Calculated properties

Task: estimate the GGA-PBEsol result for tetragonal Y2TiNbSi2 [#115].
Answer: lowest optical-branch frequency at the BZ center (negative for an imaginary mode) 126.6 cm^-1

Q: What does r2SCAN+D3(BJ) give for SrOF [C2/m]?
A: The lowest optical-branch frequency at the BZ center (negative for an imaginary mode) is 90.90 cm^-1, the mean clamped-ion dielectric constant is 2.518 and the direction-averaged n(0) is 1.587.

Task: estimate the r²SCAN result for orthorhombic Hf2PtAl3 [#65].
Answer: lowest optical-branch frequency at the BZ center (negative for an imaginary mode) 86.67 cm^-1

Q: What does GGA-PBEsol give for cubic Zn6TiO8 [#225] (under uniaxial strain of +0.75% in the [111] direction)?
A: The lowest optical-branch frequency at the BZ center (negative for an imaginary mode) is 56.23 cm^-1, the mean clamped-ion dielectric constant is 5.352, the direction-averaged n(0) is 2.313 and the ne − no is 0.008.

Q: What does HSE give for tetragonal InLa2Zn3Al4 [#115]?
A: The lowest optical-branch frequency at the BZ center (negative for an imaginary mode) is 71.81 cm^-1.

Q: What does HSE give for Ag2CuIn [I4/mmm] (on the lattice of Pd2CuIn)?
A: The lowest optical-branch frequency at the BZ center (negative for an imaginary mode) is 126.0 cm^-1.

Task: estimate the GGA-PBEsol result for ScFeO3 [R-3c] (remark: doubtful).
Answer: lowest optical-branch frequency at the BZ center (negative for an imaginary mode) -198.2 cm^-1

Task: estimate the SevenNet-l3i5 (machine-learned potential) result for cubic TiRu4Pt [#216] (cell parameters taken from TiCo4Pt).
Answer: lowest optical-branch frequency at the BZ center (negative for an imaginary mode) -72.20 cm^-1

Task: estimate the PET-MAD-S 1.6 (machine-learned potential) result for PdAl2 [Fm-3m] (+3.6% biaxial strain in the (001) plane).
Answer: lowest optical-branch frequency at the BZ center (negative for an imaginary mode) 218.7 cm^-1

Q: What does optB88-vdW give for InSbSe4 [C2/m]?
A: The lowest optical-branch frequency at the BZ center (negative for an imaginary mode) is 47.89 cm^-1.

Task: estimate the r²SCAN result for rhombohedral ordered Cd0.2Zn0.8S0.6Se0.4 [#160] (cell parameters taken from MgZn4S3Se2).
Answer: lowest optical-branch frequency at the BZ center (negative for an imaginary mode) 34.44 cm^-1, mean clamped-ion dielectric constant 5.814 and direction-averaged n(0) 2.411

Task: estimate the GGA-PBEsol result for rhombohedral BaBiO3 [#146].
Answer: lowest optical-branch frequency at the BZ center (negative for an imaginary mode) 89.64 cm^-1

Task: estimate the PET-OMat-S (machine-learned potential) result for tetragonal Cr2Zn [#139] (cell parameters taken from Cr2Al).
Answer: lowest optical-branch frequency at the BZ center (negative for an imaginary mode) 148.4 cm^-1

Task: estimate the MACE-MPA-0 (machine-learned potential) result for ZrPtPdAu [Pmmm].
Answer: lowest optical-branch frequency at the BZ center (negative for an imaginary mode) 91.79 cm^-1

Q: What does r²SCAN give for monoclinic ordered In0.25Al0.5Ga0.25As0.5Sb0.5 [#6]?
A: The lowest optical-branch frequency at the BZ center (negative for an imaginary mode) is 44.20 cm^-1.

Q: What does r²SCAN give for rhombohedral ordered PbSe0.8Te0.2 [#160] (cell parameters taken from Hg5Se4Te)?
A: The lowest optical-branch frequency at the BZ center (negative for an imaginary mode) is -46.21 cm^-1.

Q: What does r²SCAN give for monoclinic Ti2MoZr6N3 [#12] (under uniaxial strain of -2% in the [010] direction)?
A: The lowest optical-branch frequency at the BZ center (negative for an imaginary mode) is 81.81 cm^-1.

Q: What does GFN1-xTB (tight binding) give for cubic Be3ZnSe4 [#215] (at 2.5 GPa)?
A: The lowest optical-branch frequency at the BZ center (negative for an imaginary mode) is 112.0 cm^-1.

Q: What does GGA-PBEsol give for orthorhombic ordered GaP0.25As0.5Sb0.25 [#38]?
A: The lowest optical-branch frequency at the BZ center (negative for an imaginary mode) is 43.74 cm^-1, the lattice thermal conductivity (κxx + κyy + κzz)/3 at 300 K is 19.27 W/m·K and the directionally averaged lattice thermal conductivity at 300 K without isotope scattering is 19.61 W/m·K.

Q: What does HSE give for Mo2IrRh [P4/mmm]?
A: The lowest optical-branch frequency at the BZ center (negative for an imaginary mode) is 119.4 cm^-1.

Task: estimate the r²SCAN result for orthorhombic CdPb2S3 [#71].
Answer: lowest optical-branch frequency at the BZ center (negative for an imaginary mode) -39.22 cm^-1

Task: estimate the r²SCAN result for rhombohedral ordered In0.4Ga0.6As0.8Sb0.2 [#160] (biaxially strained by +2% in the (0001) plane).
Answer: lowest optical-branch frequency at the BZ center (negative for an imaginary mode) 31.78 cm^-1

Task: estimate the GGA-PBEsol result for monoclinic HgGa2Se2Te2 [#5].
Answer: lowest optical-branch frequency at the BZ center (negative for an imaginary mode) 40.89 cm^-1

Task: estimate the r²SCAN result for rhombohedral LaAgNiZn [#160].
Answer: lowest optical-branch frequency at the BZ center (negative for an imaginary mode) 88.19 cm^-1